First-principles data

With r²SCAN, we obtain for an O atom (bonded to 2 Ga and 1 Zn; 2.73 Å from the defect) at interstitial H (charge -1; as H on metal; nearest metals Ga at 1.6 Å, Ga at 2.7 Å, Zn at 2.8 Å, Zn at 3.0 Å and Ga at 3.0 Å) in amorphous Ga-Zn-O with Ga:Zn = 2:1 (remark: such values missed their lab check; a learned potential made the glass; usually not the lowest form at this charge; includes a lasting rearrangement of the glass) a ¹⁷O quadrupolar coupling constant C_Q of 4.85 MHz and an electric field gradient asymmetry parameter of 0.53. With LAK on r²SCAN geometries, we obtain for an O atom (bonded to 3 In and 1 Ga; 3.35 Å from the defect) at interstitial H (charge +1; as a hydroxyl; nearest metals In at 2.5 Å, In at 2.6 Å, In at 2.8 Å, Ga at 2.8 Å and In at 3.1 Å) in amorphous In-Ga oxide (In:Ga = 2:1) (remark: such values missed their lab check; a learned potential made the glass) a ¹⁷O quadrupolar coupling constant C_Q of 3.60 MHz.